DFT results

WSn2S6 (No. 12), +1% uniaxial strain along [010]
functional: rev-vdW-DF2
DOS within ~0.2 eV of EF: 0.506 states/eV per atom
strain energy: 0.519 meV per atom
uniaxial stress σ (positive in tension): 0.963 GPa

CdCoO2 (No. 129)
functional: PBEsol+SOC
remark: not the ground state
DOS within ~0.2 eV of EF: 0.768 states/eV per atom
largest on-site spin moment: 2.570 Bohr magnetons
maximum absolute site-resolved orbital moment m_orb: 0.248 Bohr magnetons

Ba2Cu6In (No. 164)
functional: DFT (r2SCAN)
DOS within ~0.2 eV of EF: 0.482 states/eV per atom

TaCuGa2 (No. 123)
functional: AM05
DOS within ~0.2 eV of EF: 0.225 states/eV per atom
average Fermi velocity: 7.463 10⁵ m/s

Pd3Ag2Pb (No. 65)
functional: revTPSS
DOS within ~0.2 eV of EF: 0.280 states/eV per atom

FeNb2TeS5 (Cm)
functional: DFT (r2SCAN)
DOS within ~0.2 eV of EF: 0.172 states/eV per atom
largest on-site spin moment: 2.513 Bohr magnetons

vanadium disulfide (No. 42)
functional: TPSS
DOS within ~0.2 eV of EF: 0.284 states/eV per atom
average Fermi velocity: 1.811 10⁵ m/s
spin polarisation in the vicinity of the Fermi level: -57.50 %
largest on-site spin moment: 0.838 Bohr magnetons

PdCuSbSeS (Cmc21)
functional: DFT (r2SCAN)
DOS within ~0.2 eV of EF: 0.394 states/eV per atom

ScGa2 (Cmcm)
functional: LAK
DOS within ~0.2 eV of EF: 0.516 states/eV per atom

FeIr2Co (No. 59)
functional: DFT (PBEsol)
DOS within ~0.2 eV of EF: 1.259 states/eV per atom
spin polarisation in the vicinity of the Fermi level: 25.94 %
largest on-site spin moment: 1.899 Bohr magnetons

lead dioxide (No. 141), +2% biaxial strain in the (100) plane
functional: optPBE-vdW
DOS within ~0.2 eV of EF: 0.695 states/eV per atom
strain energy: 6.084 meV per atom
direction-averaged in-plane stress σip (positive for tension): 2.912 GPa

Mn2B3 (P63/mmc)
functional: TPSS
DOS within ~0.2 eV of EF: 0.502 states/eV per atom

Hf2OsIn (No. 123), on the lattice of Hf2FeIn
functional: hybrid DFT (HSE06)
DOS within ~0.2 eV of EF: 0.567 states/eV per atom

IrRh3 (Pm-3m)
functional: SOGGA
DOS within ~0.2 eV of EF: 1.201 states/eV per atom
average Fermi velocity: 4.989 10⁵ m/s
Hill shear modulus: 200.8 GPa
Hill Young's modulus EH: 501.8 GPa
stiffness matrix element C11: 535.3 GPa
stiffness matrix element C12: 232.6 GPa

SnGe (C2/m)
functional: EV93
DOS within ~0.2 eV of EF: 0.010 states/eV per atom

Sn2TiS3Te3 (No. 156)
functional: hybrid DFT (HSE06)
remark: doubtful
DOS within ~0.2 eV of EF: 0.169 states/eV per atom

SrCaIrPtSn4 (No. 38), +1% biaxial strain in the (001) plane, other dimensions held
functional: DFT (PBEsol)
DOS within ~0.2 eV of EF: 0.396 states/eV per atom
strain energy: 2.942 meV per atom
direction-averaged in-plane stress σip (positive for tension): 1.962 GPa

Nb3WCo2Ge3 (No. 38)
functional: DFT (PBEsol)
DOS within ~0.2 eV of EF: 0.759 states/eV per atom
spin polarisation in the vicinity of the Fermi level: 4.51 %
largest on-site spin moment: 0.140 Bohr magnetons

Al2Fe3Ge (R-3m)
functional: WC
remark: not the ground state
DOS within ~0.2 eV of EF: 0.483 states/eV per atom
spin polarisation in the vicinity of the Fermi level: -23.18 %
largest on-site spin moment: 1.589 Bohr magnetons

Ta6Mo (No. 139), -3% biaxial strain in the (110) plane
functional: DFT (r2SCAN)
DOS within ~0.2 eV of EF: 1.110 states/eV per atom
strain energy: 30.01 meV per atom
direction-averaged in-plane stress σip (positive for tension): -9.430 GPa

Hf2OBr5 (No. 139)
functional: SCAN+rVV10
DOS within ~0.2 eV of EF: 0.339 states/eV per atom

layered perovskite Sr2MoO4
functional: DFT (PBEsol)
DOS within ~0.2 eV of EF: 0.371 states/eV per atom

ZrCr3Al2C2 (No. 156)
functional: DFT (LDA)
DOS within ~0.2 eV of EF: 0.644 states/eV per atom

Cr5Ir (P4/mmm), +1.5% biaxial strain in the (001) plane
functional: DFT (r2SCAN)
remark: doubtful
DOS within ~0.2 eV of EF: 0.561 states/eV per atom
spin polarisation in the vicinity of the Fermi level: 60.87 %
largest on-site spin moment: 2.057 Bohr magnetons